DFT results

Crystal, Space group, Case, lab value, Theory, Remark, Result
tetragonal LaScRu, "P4/nmm, #129", -, -, PET-MAD-S 1.6 (machine-learned potential), doubtful: it relaxed to a cell whose proportions differ from the given one's by over 8%, mean atomic volume 23.3 A^3/atom
trigonal MgTiTeO6, "P312, #149", -, -, DD-r2SCANH, -, theoretical minimum vertical band gap 5.142 eV
monoclinic Cd2Mg4SOTe4, "C2, #5", -, -, r2SCAN, -, Mg-site bond distance averaged over the first neighbor shell 2.612 Å
tetragonal In5PAs4, "I-4m2, #119", biaxially strained by +2.4% in the (001) plane, -, r2SCAN, -, mean atomic volume 28.5 A^3/atom
tetragonal YPdZnGa2, "I-4m2, #119", -, -, PBEsol, without LO-TO splitting, highest-frequency Γ mode without LO–TO splitting 251 cm-1
TlSrSCl, R3m, -, -, PBEsol, -, εs 10.5
perovskite barium stannate, -, -, "static permittivity 18 (298 K, at 2.5 MHz)", r2SCAN, -, εs 18.3
tetragonal CdZn2S3, "I-4m2, #119", +2.25% biaxial (001) strain at constant perpendicular cell length, -, r2SCAN, -, reciprocal of the direction-averaged inverse hole effective mass 0.411 mₑ; strain energy Es 9.253 meV atom⁻¹; avg. in-plane stress (+ = tension) 3.130 GPa
trigonal Sn2PtS6, "P-3m1, #164", -, -, HSE06, -, theoretical minimum vertical band gap 2.376 eV
hexagonal V3SnC2, "P63/mmc, #194", keeping the V3AlC2 lattice, -, PBEsol, -, "ρab (phonon-limited, 300 K) 24.50 micro-ohm cm; ρph(300 K) along c 66.26 micro-ohm cm; electron-phonon coupling constant λ 0.584; electron mean free path λ (300 K) 3.335 nm"
Lu2S2Se, Immm, -, -, r2SCAN, -, mean atomic volume 25.6 A^3/atom
HfNb3N4, Pmmm, -, -, PET-OMAD-S (machine-learned potential), -, VRH shear modulus G 146.5 GPa; Young's modulus E in the Hill approximation 373.5 GPa; νH 0.274; longitudinal acoustic velocity (polycrystalline average) 6.884 km/s; polycrystalline transverse sound velocity 3.839 km/s; elastic Debye temperature θD 577.2 K
FeGa2Se4, I-42m, -, -, PET-OMat-S (machine-learned potential), -, bulk modulus 37 GPa
trigonal CaLaZn3In, "P3m1, #156", keeping the BaLaZn3In lattice, -, PBEsol, -, frequency of the lowest Γ-point optical mode (negative values denote imaginary frequencies) 54.89 cm-1
rhombohedral strontium orthovanadate (Sr3V2O8), "R-3m, #166", -, -, PBEsol, -, "frequency of the lowest Γ-point optical mode (negative values denote imaginary frequencies) -76.95 cm-1; orientationally averaged electronic relative permittivity εr,∞ 3.913; static refractive index n(0) averaged over directions 1.978; birefringence (ne − no) 0.012"
tetragonal AgCu2AuSn2, "I4mm, #107", -, -, PET-OMat-S (machine-learned potential), without LO-TO splitting, highest-frequency Γ mode without LO–TO splitting 168 cm-1
rhombohedral MgSc2GeO6, "R3, #146", keeping the MgSc2SnO6 lattice, -, r2SCAN+D3(BJ)-ATM, -, theoretical minimum vertical band gap 4.500 eV
rhombohedral CaZn2SeO6, "R3, #146", -, -, GAM, -, "orientationally averaged electronic relative permittivity εr,∞ 4.068; static refractive index n(0) averaged over directions 2.017; birefringence (ne − no) -0.034"
tetragonal titanium tritelluride (TiTe3), "P4/mmm, #123", -, -, PBEsol, -, DOS near EF (about ±0.2 eV) 0.942 states/eV per atom; spin polarization P close to the Fermi level 62.03 %; largest local spin magnetic moment μ_spin 1.675 Bohr magnetons
tetragonal SrCaTi2N4, "P4mm, #99", -, -, r2SCAN, -, frequency of the lowest Γ-point optical mode (negative values denote imaginary frequencies) 114.0 cm-1
orthorhombic BaPb3S4, "Cmmm, #65", [010] axis strained uniaxially by +0.8%, -, DSH, -, theoretical electronic band gap 1.48 eV
tetragonal Fe2CrCSn, "P4/mmm, #123", [001] axis strained uniaxially by +3%, -, HSE06, doubtful, strain energy Es 3.630 meV atom⁻¹; uniaxial tensile stress (negative in compression) 2.912 GPa
rhombohedral Cd8S6SeTe, "R3m, #160", [0001] axis strained uniaxially by +1%, -, PBEsol, -, strain energy Es 0.533 meV atom⁻¹; uniaxial tensile stress (negative in compression) 0.652 GPa
trigonal Pt2CuGa2, "P-3m1, #164", -, -, PBEsol, -, ΔHf -0.46 eV per atom
HfIn2Al, I-4m2, -, -, r2SCAN-L, -, DOS near EF (about ±0.2 eV) 0.336 states/eV per atom; average Fermi velocity 6.697 10⁵ m/s
Ti4ZnCoN2, Amm2, "+2.4% biaxial strain in the (010) plane, other dimensions held", -, PET-OMat-S (machine-learned potential), -, frequency of the lowest Γ-point optical mode (negative values denote imaginary frequencies) -35.85 cm-1
orthorhombic Na2AgF3, "Immm, #71", -, -, PET-MAD-S 1.6 (machine-learned potential), without LO-TO splitting, highest-frequency Γ mode without LO–TO splitting 307 cm-1
rhombohedral Ti2SnN, "R-3m, #166", keeping the Ti2GeN lattice, -, r2SCAN, without LO-TO splitting, highest-frequency Γ mode without LO–TO splitting 659 cm-1
tetragonal V2Te, "P4/nmm, #129", -, -, vdW-DF3-opt2, -, DOS near EF (about ±0.2 eV) 0.876 states/eV per atom; VRH shear modulus G 27.28 GPa; Young's modulus E in the Hill approximation 72.26 GPa; stiffness matrix element C11 162.0 GPa; stiffness matrix element C12 86.00 GPa; stiffness matrix element C13 25.34 GPa
monoclinic AlGa3N2PAs, "Cm, #8", -, -, r2SCAN, -, ΔHf -0.40 eV per atom
AgMgSn, I4mm, -, -, HSE06, doubtful: it relaxed to a cell whose proportions differ from the given one's by over 8%; without LO-TO splitting, highest-frequency Γ mode without LO–TO splitting 182 cm-1
orthorhombic KNa2AuSe2, "Pnnm, #58", -, -, PBEsol, -, mean atomic volume 26.3 A^3/atom